Computed values

* junction formed from 22 nm of Si containing 6×10²⁰ As atoms/cm³ over 3×10¹⁸ B atoms/cm³ by a drive-in of 0.031 s at 1250 °C with the interstitial density multiplied by 0.5: r2SCAN solubility by mass action in a pair-diffusion simulation active dopant at the surface 17.4 10¹⁹ cm⁻³
* 32 nm of silicon doped with phosphorus to 1×10²¹ cm⁻³ over a background boron concentration of 1×10¹⁸ cm⁻³ following a 0.007 s anneal at 1250 °C: r2SCAN solubility by mass action in a pair-diffusion simulation active dopant at the surface 33.8 10¹⁹ cm⁻³
* junction formed by annealing 45 nm of Si containing 5.3×10²⁰ cm⁻³ P over a background doping of 1×10¹⁸ cm⁻³ In for 0.001 s at 1250 °C: r2SCAN solubility by mass action in a pair-diffusion simulation active dopant at the surface 32.6 10¹⁹ cm⁻³
* 20 nm of silicon doped with phosphorus to 1×10²¹ cm⁻³ over a background gallium concentration of 1×10¹⁸ cm⁻³ following a 0.003 s anneal at 1250 °C: r2SCAN solubility by mass action in a pair-diffusion simulation active dopant at the surface 33.8 10¹⁹ cm⁻³
* junction formed by annealing 20 nm of Si containing 4.6×10²⁰ cm⁻³ As over a background doping of 1×10¹⁸ cm⁻³ In for 0.035 s at 1200 °C: r2SCAN solubility by mass action in a pair-diffusion simulation active dopant at the surface 16.5 10¹⁹ cm⁻³